| Formula | Space group | Functional | Calculated band-gap energy [eV] |
|---|---|---|---|
| triclinic Fr2CuCr4O14·2H2O | P-1, No. 2 | HSE06 | 3.8 |
| cubic Ba3AsCl3 | Pm-3m, No. 221 | r²SCAN+rVV10 | 1.2 |
| orthorhombic RbOH·H2O | Cmc21, No. 36 | r2SCAN | 5.1 |
| monoclinic InCo2Y4Ge4 | C2/m, No. 12 | r2SCAN | 0.0 |
| rhombohedral IrAg2RbCl6 | R-3, No. 148 | HSE06 | 3.7 |
| orthorhombic Al2Ba3Sb4 | Pnma, No. 62 | HSE06 | 1.1 |
| RbNa3Zn2Sn2 | Pm | HSE06 | 0.2 |
| monoclinic CuCa4 | C2/m, No. 12 | r2SCAN | 0.0 |
| monoclinic CoB2S4O16 | P21/c, No. 14 | r²SCAN+U | 3.9 |
| orthorhombic ScY2La5 | Pbam, No. 55 | r2SCAN | 0.0 |
| La3YS4 | Cmmm | HSE06 | 0.0 |
| orthorhombic GaAg2SbTe4 | Fmm2, No. 42 | HSE06 | 0.1 |